Simulation summary

amorphous oxide with a metal composition of In:Ga:Zn = 5:1:3, In atom (bonded to 6 O; 3.17 Å from the defect) at an O vacancy holding two H (charge +2; as one H on metal and a hydroxyl; the missing O was bonded to 2 In and 1 Zn; nearest metals In at 2.0 Å, In at 2.1 Å, Zn at 2.3 Å, In at 3.2 Å and Zn at 3.3 Å) by LAK on r2SCAN geometries (remark: such values missed their lab check, which had only other elements; a learned potential made the glass) -> nuclear quadrupole interaction constant C_Q(¹¹⁵In) 102 MHz
amorphous oxide with a metal composition of In:Ga:Zn = 2:1:1, O atom (neighbours Ga at 1.87 Å (which has 5 O), In at 2.06 Å (6 O), In at 2.10 Å (5 O)), quenched structure 3, no defects, broadening of 1 eV, energy axis shifted so the ZnO peak matches experiment by LAK with a full core hole on r2SCAN geometries (remark: not checked against measurements; a learned potential made the glass) -> oxygen K-edge photoabsorption cross section at peak 1 of 3 0.74 Mb, O K-edge XAS peak cross-section (peak 2 of 3) 0.79 Mb, O K-edge NEXAFS cross section at the 3rd of 3 maxima 0.85 Mb
a shorted capacitor of tetragonal (P4mm) PbTiO3 (001) between Pt(001) electrodes, 17 cation planes thick, ending in PbO, fcc Pt strained to fit the film, abrupt single-domain model, with Ca in place of all the outermost cations at its top interface, polarized away from the top interface by PBEsol with a finer k-mesh on r2SCAN+rVV10 geometries (remark: the same calculation in HSE06 missed its lab check) -> electron barrier height for polarization directed away from the interface 1.28 eV, electron Schottky barrier height with polarization pointing toward the interface 0.87 eV, p-type SBH (polarization away from the interface) 0.38 eV, p-type Schottky barrier with polarisation pointing towards the interface 0.80 eV
an O vacancy with added N near the interface of amorphous Al2O3 on bixbyite In2O3(001), 4.7 Å into the bixbyite In2O3 from interface 1 by HSE06 (remark: one site in one model; this method missed its lab check) -> Fermi contact coupling of 14N at the atom carrying the most spin, charge state +2 28.1 MHz
the gas-phase reaction InEt3 + HF → InEt2F + C2H6 by ωB97M(2)//PBE0-D3(BJ) (remark: not checked against measurements; the reactants first form a complex; the barrier from the reactants' complex may be much higher) -> ΔH^‡ at 298 K for one step, referenced to isolated reactants -1.5 kJ mol⁻¹
bixbyite In2O3 (space group Ia-3), Ga on In's site, charge +1, spin 1/2, on the In site with 6 O at a mean 2.18 Å, about C1 symmetry, nucleus: O with 4 In at 2.12 to 2.32 Å, 2.69 Å from the atom with the most spin by HSE06 -> smallest-magnitude principal value of the ¹⁷O hyperfine tensor 6.08 MHz, oxygen-17 hyperfine interaction tensor eigenvalue with the middle absolute value 6.50 MHz, principal component of A(¹⁷O) with the largest absolute value -58.4 MHz, core correction A1c to the ¹⁷O Fermi-contact hyperfine coupling 18.8 MHz
wurtzite ZnO with an oxygen vacancy at a 180° domain wall on the (10-10) plane, inversion domain boundary of zigzag IDB* type, charge state +2, wall area per defect 101 Å², wall advancing as a flat plane by r2SCAN on r2SCAN+rVV10 geometries (remark: not checked against measurements; uncorrected for its images' field, which can attract the wall) -> energy barrier for the domain wall to step through the defect in the easier direction 0.861 eV, activation energy for the domain wall to step through the defect (harder direction) 1.348 eV, overall energy barrier for the domain wall to pass the defect, easier direction 1.750 eV, maximum cumulative energy rise as the domain wall passes the defect, harder direction 1.850 eV
hydroxylated m-HfO2(-111) with 2.3 terminal and 2.3 bridging OH groups per nm², reaction O-Hf(NMe2)3* + H2O → O-Hf(NMe2)2(OH)* + HNMe2 (co-reactant's ligand exchange; following O-H* + Hf(NMe2)4 → O-Hf(NMe2)3* + HNMe2; the grafted Hf is bonded to two O of the surface), slab model with a 1.31 nm² lateral cell by ωB97M-V//r2SCAN+rVV10 (remark: not checked against measurements) -> precursor-state adsorption energy before reaction (negative = bound) -1.34 eV, reaction energy with both reactants and products at infinite separation -0.69 eV, energy of the adsorbed products relative to the separated reactants, before desorption -0.94 eV, product desorption energy 0.24 eV
gaseous SiH4, name: silane by binary-encounter-Bethe (BEB) theory on Hartree-Fock orbitals with an ωB97M-V threshold (remark: not checked against measurements) -> 200 eV total electron ionisation (EI) cross-section 3.47 Å², 500 eV total electron ionisation (EI) cross-section 1.91 Å², 1000 eV total electron ionisation (EI) cross-section 1.13 Å²
H at an interstitial site in amorphous In-Ga oxide (In:Ga = 3:1 at. ratio), q = -1, H–In = 1.80 and 1.92 Å, nearest O at 2.48 Å from H by r2SCAN (remark: a learned potential made the glass; this method's wavenumbers just missed their lab check) -> ω_max of H (harmonic) 1689 cm⁻¹, Bader charge on H -0.43 e
alpha-cristobalite SiO2 (101) surface, single silanol coverage 4.9 /nm², reaction O-H* + Ni(acac)2 → O-Ni(acac)* + Hacac (first ligand exchange), slab model with a 1.63 nm² lateral cell by rev-vdW-DF2//r2SCAN+rVV10 (remark: r2SCAN+rVV10 missed its lab check on barriers; a spin crossing wasn't calculated; its electronic state is in doubt) -> activation energy with respect to the adsorbed reactant 1.17 eV, transition-state energy relative to the separated reactants -0.07 eV, Ea,rev (from adsorbed products) 0.41 eV
the gas-phase protolysis AlF3 + CH3CH(CH3)OH → Al(CH3CH(CH3)O)F2 + HF by ωB97X-D3(BJ) -> entropy of reaction at 298 K and 1 bar -20.8 J/(mol K), ΔZPE of reaction -6.2 kJ mol⁻¹
CO adlayer on the Al-terminated Al3Ti(110) surface, slab area 1.4 × 10⁻¹⁴ cm² per cell by rev-vdW-DF2 (remark: the surface itself rearranges; at best metastable in rev-vdW-DF2; a forced packing, past saturation) -> Φ(θ = 15.0 nm⁻²) 4.90 eV
fluorine-terminated m-ZrO2(-111) with a F surface density of 18.0 nm⁻², reaction Zr(C2H5)2* + 2 F* → Zr vacancy + ZrF2(C2H5)2(g) at a top Zr atom (originally bonded to already come out onto the surface, 6.4 Å from its site, and has 6 F), rebuilt surface structure, A_cell = 1.33 nm² by r2SCAN+rVV10 (remark: not checked against measurements; the surface has many rebuilt forms, and lower ones may exist; the surface is metastable, as it has a lower form) -> etch product desorption energy 2.54 eV
gaseous SF4Cl, name: chlorotetrafluorosulfur by PBE0-D3(BJ)//ωB97X-D3(BJ) -> ionization energy (adiabatic) 9.41 eV
amorphous oxide with a metal composition of In:Ga:Zn = 1:1:2, O atom (bonded to 1 In and 3 Zn; 2.74 Å from the defect) at interstitial H (charge +1; as a hydroxyl; nearest metals Zn at 2.5 Å, Zn at 2.6 Å, Zn at 2.6 Å, Zn at 2.9 Å and Zn at 3.0 Å) by HSE06 on r2SCAN geometries (remark: such values missed their lab check; a learned potential made the glass; includes a lasting rearrangement of the glass) -> ¹⁷O quadrupole coupling C_Q (eQV_zz/h) 2.05 MHz
HfO2:C (6.25 cat%) in the monoclinic P21/c phase, fully relaxed Hf30C2O64 supercell, one special quasi-random structure by HSE06 on r2SCAN+rVV10 geometries (remark: not checked against measurements) -> theoretical band gap (counting any defect levels) 5.75 eV
low-density a-InGaZnO4 (ρ = 5.24 g/cm³), Zn atom (bonded to 4 O; 3.62 Å from the defect) at an O vacancy (charge 0; the missing O was bonded to 1 In, 1 Ga and 1 Zn; nearest metals In at 1.4 Å, Ga at 1.4 Å, Zn at 2.6 Å, Zn at 3.4 Å and Zn at 3.5 Å) by LAK on r2SCAN geometries (remark: such values missed their lab check; a learned potential made the glass) -> C_Q (e²qQ/h) of ⁶⁷Zn 38.6 MHz
amorphous Ga-Zn oxide (Ga:Zn = 1:1), O atom (bonded to 2 Ga and 1 Zn; 3.62 Å from the defect) at interstitial H (charge -1; as a hydroxyl; nearest metals Ga at 2.5 Å, Ga at 2.5 Å, Zn at 2.5 Å, Zn at 2.6 Å and Zn at 2.8 Å) by HSE06 on r2SCAN geometries (remark: such values missed their lab check; a learned potential made the glass; metals trap two of the electrons, and in HSE06 such forms are almost never as stable as charge +1) -> ¹⁷O quadrupole coupling C_Q (eQV_zz/h) 5.93 MHz
antipolar orthorhombic (Pbca) HfO2 co-doped with 6.25 cat.% Gd and 6.25 cat.% Ta, fully relaxed Hf28Gd2Ta2O64 supercell, one special quasi-random structure by r2SCAN+rVV10 -> average Bader charge of Gd 2.21 e, average Bader charge of Hf 2.73 e, average Bader charge of Ta 3.04 e, average Bader charge of O -1.36 e
C2/m β-Ga2O3 as a free-standing (001) film of 4 cation layers, Miller indices referred to a 12.2 × 3.0 × 5.8 Å cell, clean surface by r2SCAN+rVV10 (remark: the same calculation in HSE06 missed its lab check; it may have no barrier to the lower form; only metastable; the k-mesh can miss a band edge) -> ionization energy (IE) from the bulk VBM to the higher of the two faces' vacuum levels 9.48 eV, ionisation potential from the bulk valence band maximum at the lower-vacuum-level face 8.06 eV
gas-phase ion-pair formation e⁻ + TaCl4(NHMe) → TaCl3(NHMe)⁺ + Cl⁻ + e⁻ by B2GP-PLYP-D3(BJ)//ωB97X-D3(BJ) (remark: not checked against measurements) -> thermochemical threshold Eth(0 K) 6.86 eV
single Sb_Si defect 6.1 Å beneath the Si-terminated CoSi2(111) surface by rev-vdW-DF2 -> Δz of Sb from the topmost clean-surface atoms (positive outward) -6.00 Å, shift of Sb from its lattice site 0.09 Å, d_min(Sb–Co) 2.41 Å, d_min(Sb–Si) 2.76 Å, Sb Bader charge 0.35 e, largest shift in a host atom's position 0.21 Å
Zn/Ta co-doped rocksalt GaN with 4.17% Zn and 2.08% Ta on the cation sites, fully relaxed Ga45Zn2TaN48 supercell, one special quasi-random structure by r2SCAN (remark: the same calculation in HSE06 missed its lab check) -> theoretical band gap (counting any defect levels) 0.91 eV